Computed values

| formula | space group | system | method | remark | result |
|---|---|---|---|---|---|
| HgIn₄Te₃ (mercury indium telluride) | Pmn2₁, orthorhombic | (100)-oriented surface, top layer half a plane of In, then 2 Te | r²SCAN+rVV10 | - | E_vac − EF 5.01 eV |
| 2H-MoS2 | P63/mmc | Pd on Mo's site | DFT-HSE06 | - | zero-phonon line (ZPL) for electron capture at q = 0 0.84 eV; lattice relaxation energy for electron capture by the 0 charge state 0.13 eV; average phonon energy ⟨ħω⟩ for electron trapping at a defect of charge 0 26 meV; lower-bound estimate of the Huang–Rhys parameter S for electron trapping in charge state 0 5.2; classical CC-diagram barrier to nonradiative electron trapping by a defect of charge 0 0.91 eV; luminescence band maximum for radiative capture of an electron by the defect with charge 0 0.70 eV |
| (102)-oriented chalcopyrite Ga₂AsP surface | - | top layer Ga₂AsP, then Ga₂AsP, from the bulk band edges | DFT-r2SCAN | - | CBM depth below vacuum 3.66 eV |
| KAuO₂ (potassium gold oxide) | Pmmm, orthorhombic | (010)-oriented surface, top layer half a plane of K, then AuO₂, from the bulk band edges | DFT-HSE06 | - | CBM depth below vacuum 0.88 eV |
| Ti₁.₅V₂.₅O₇ | P1, triclinic | random mixed crystal | r²SCAN+U | - | ΔEf -2.82 eV/atom |
| LaGaTeO6 | P-31c | (10-10) surface, ending in Ga (out of GaTe) over half a plane of O, half a plane of O, Te (out of GaTe) and La2O4, from the bulk band edges | DFT-HSE06 | - | CBM depth below vacuum 2.78 eV |
| RbOH·H₂O | Cmc2₁, orthorhombic | N at the O position, site 4a at 0 0.47 0.1 | r²SCAN with HSE06 band edges | - | transition level ε(0/+1) measured from the VBM 1.53 eV; transition level ε(0/+1) measured down from the CBM 4.61 eV; transition level ε(-1/0) measured from the VBM 2.25 eV; transition level ε(-1/0) measured down from the CBM 3.88 eV |
| SrZnAsF | P4/nmm, tetragonal | C at the As position | r²SCAN with HSE06 band edges | further charges may be stable | transition level ε(-1/0) measured from the VBM 0.40 eV; transition level ε(-1/0) measured down from the CBM 1.10 eV |